Computed values

With DFT-PBEsol, we obtain for AlTiBi2O6 [Fm-3m] (remark: doubtful) a DOS near E_F (about ±0.2 eV) of 0.327 states/eV per atom.

Calculations on β1-ZnNi [P4/mmm] (-1.5% [100] uniaxial strain) with DFT-PBEsol yield a DOS near E_F (about ±0.2 eV) of 0.307 states/eV per atom, an E_strained − E_unstrained of 1.234 meV per atom and a tension-positive uniaxial stress of -2.139 GPa.